{"formula": "AgNiCo2", "sg": "I4/mmm, No. 139", "case": "Pb substituting for Ag (Pb_Ag), sublattice concentration 1/9", "xc": "vdW-DF-C09", "remark": "doubtful: it includes the strain energy of another functional's geometry", "substitution energy [eV]": 0.34}
{"formula": "Sc4Ru7Ge6", "sg": "Im-3m", "case": "Bi substituting for Ge, 1 in 12", "xc": "HSE06 hybrid DFT", "remark": "doubtful: it includes the strain energy of another functional's geometry", "substitution energy [eV]": 1.13}
{"formula": "SnSi3C2Ge2", "sg": "P3m1, No. 156", "case": "Al substituting for Si (Al_Si) (next to 3 C and 1 Ge), sublattice concentration 1/12", "xc": "AM05", "remark": "doubtful: it includes the strain energy of another functional's geometry", "substitution energy [eV]": -1.21}
{"formula": "TiMnGa4", "sg": "P4/mmm", "case": "Nb substituting for Ti, 1 in 4", "xc": "r2SCAN meta-GGA", "substitution energy [eV]": 0.77}
{"formula": "Ca3SiO", "sg": "Imma, No. 74", "case": "Se substituting for Si (Se_Si), sublattice concentration 1/6", "xc": "GGA-PBEsol", "substitution energy [eV]": -0.73}
{"formula": "Pd2Ge", "sg": "P31m, No. 157", "case": "Al substituting for Ge (Al_Ge) (site 2 of 2), sublattice concentration 1/9", "xc": "GGA-PBEsol", "substitution energy [eV]": -0.64}
{"formula": "InZnGeN3", "sg": "P2_1, No. 4", "case": "Al substituting for Ge (Al_Ge), sublattice concentration 1/6", "xc": "r2SCAN meta-GGA", "substitution energy [eV]": -0.76}
{"formula": "Pt7Rh5", "sg": "C2/m, No. 12", "case": "Ir substituting for Pt (Ir_Pt) (next to 6 Pt and 6 Rh), sublattice concentration 1/21", "xc": "r2SCAN+SOC", "remark": "doubtful: it includes the strain energy of another functional's geometry", "substitution energy [eV]": 0.08}